CrMoRu6Al4 [Amm2]
functional: rev-vdW-DF2
density of electronic states g(E) within roughly 0.4 eV on either side of the Fermi level: 0.520 states/eV per atom
near-E_F spin polarization: 31.88 %
highest spin magnetic moment among all atomic sites: 1.531 Bohr magnetons

Ru5Nb2Ta(100) surface [No. 55], 8.1 Å slab
functional: r²SCAN
E_vac − E_F: 4.20 eV

RePuB2 [No. 62], neutral boron vacancy defect, 32-atom supercell, elemental reference states
functional: SevenNet-0 (machine-learned potential)
E_form: 1.44 eV

ZnCd2Mg2Te5 [No. 8], neutral magnesium on the zinc site, 40-atom supercell, elemental reference states
functional: r²SCAN
E_form: -1.11 eV